Ba3Ge2B6O16 (P-1), (010) surface, ending in Ba over O
functional: r2SCAN meta-GGA
filled surface states above valence top: 0.39 eV
tensile surface stress averaged over directions: -0.8 N/m